First-principles data

Q: What does r²SCAN, intrinsic part, bands filled at 300 K give for monoclinic NaInO (No. 12)?
A: The spin Hall conductivity in r2SCAN is 1 ħ/e S/cm and the spin Hall conductivity in r2SCAN with the spin along its own flow is 8 ħ/e S/cm.